Au$_4$Sn$_3$Sb in Pmm2 / r2SCAN / density: 11.80 g/cm³ / mean distance to the nearest neighbour: 2.803 Å / mean distance from Sn to its 7 nearest neighbours: 3.011 Å
BeZnS2 in Cm, (010) surface, 9.0 Å film / HSE06 / calculated smallest direct gap: 4.162 eV
GeSi6C in R3m, (11-20) surface, 7.4 Å film / BLYP / work function: 4.46 eV
huanzalaite (magnesium tungstate) / r2SCAN (remark: doubtful) / hole mass (harmonic mean over directions): 4.007 m_e
Ge$_6$SnSe$_8$, nanosheet / BEEF-vdW / ionization potential: 5.63 eV
CdS in R3m, neutral S vacancy (site 5 of 5), 40-atom cell / HSE06 / mean outward shift of the defect site's first shell of neighbours: -0.296 Å / largest shift of a host atom: 0.627 Å
Ta$_3$IrRh$_2$ in P4/mmm, neutral $\mathrm{v_{Ta}}$ center (next to 8 Rh and 4 Ta), 24-atom cell / r2SCAN / mean outward shift of the defect site's first shell of neighbours: -0.074 Å / largest shift of a host atom: 0.120 Å
tin monoxide(010) surface in P2$_1$2$_1$2$_1$, 5.4 Å film / PBEsol / ionization potential: 5.27 eV [measured: SnO (P4/nmm): ionisation energy = 4.65 eV (film, p-type, measured in air, photoelectron spectroscopy in air)]
BaFeP in P4/nmm / PET-OMat-S (machine-learned potential) (remark: without LO-TO splitting) / highest zone-center phonon frequency: 384 cm⁻¹
ZrCo$_2$Zn in P4/mmm, neutral $\mathrm{Zr_{Zn}}$ center, 32-atom cell / OFR2 / density of states within about 0.4 eV of the Fermi level: 0.402 states/eV per atom
ScHfAu$_4$ in P4/mmm / PET-OMAD-S (machine-learned potential) / elastic constant C44: 65.60 GPa / Poisson's ratio (Hill average): 0.348
Sc3In3AlN7 in R3m, neutral Sc-on-In antisite (site 2 of 3), 42-atom cell / GW (G0W0 from PBEsol) / calculated widest gap near the Fermi level: 2.109 eV / calculated gap between filled and empty levels: 2.109 eV
Nb$_2$CrRu(110) surface in P4/mmm, 4.4 Å film / WC (remark: doubtful: it includes the strain energy of another functional's geometry) / surface energy: 2.80 J/m²
Hf$_6$AlAs$_2$ in P-62m / PET-OMat-S (machine-learned potential) / volume: 19.7 Å³ per atom
CsMg$_2$Cd$_2$As$_3$ in Pmmm, $\mathrm{Hg_{Cd}}$ center, 1 in 8 / r2SCAN+D4 / substitution energy: 0.49 eV
Ta$_6$Mo$_5$Co in Immm, neutral $\mathrm{v_{Mo}}$ center (site 3 of 3), 24-atom cell, from the pure elements / r2SCAN / formation energy: 2.93 eV
HfGeO4 in P-421m, (100) surface, 11.6 Å film / HISS / calculated smallest direct gap: 5.843 eV
TaNbGe(001) surface in Pnma, 12.7 Å film / HSE03 / density of states within about 0.2 eV of the Fermi level: 0.477 states/eV per atom
Ba2Nb5O9 in P4/mmm / PBEsol+DMFT / largest lasting moment of a d shell in the paramagnet: 0.147 μB / largest instantaneous moment of a d shell: 1.551 μB
ScZrS in P4/nmm, In substituting for Sc, 1 in 8 / r2SCAN / substitution energy: 2.27 eV
AgPS in Pnma, (100) surface, 5.9 Å film / r2SCAN / surface energy: 0.26 J/m²
CuGa$_4$AlO$_8$ in F-43m, neutral $\mathrm{v_{O}}$ center (next to 1 Cu and 3 Ga), 28-atom cell / r2SCAN+rVV10 / density of states within about 0.4 eV of the Fermi level: 0.028 states/eV per atom
In5P3As2 in R-3m, (11-20) surface, 7.8 Å film / HSE06 / work function: 4.86 eV
VTc in Pm-3m, $\mathrm{Cd_{Tc}}$ center, 1 in 16 / PBEsol / substitution energy: 2.23 eV